Computed values

| Formula | Space group | Functional | Cell volume per atom [A^3/atom] |
|---|---|---|---|
| GaY5N6 | Amm2 | r²SCAN | 16.2 |